Li3Ga6N7 (R-3m) | the study of doping limits (r2SCAN, against HSE06's band edges) | p-type Fermi-level pinning energy above the valence-band maximum 1.68 eV | n-type Fermi-level pinning position below the conduction band edge 1.06 eV | doping limit (lesser of n-type and p-type) 1.06 eV
Sr12Al14O33 (P1) | the study of doping limits (r2SCAN, against HSE06's band edges) | p-type Fermi-level pinning energy above the valence-band maximum 2.02 eV | n-type Fermi-level pinning position below the conduction band edge -0.72 eV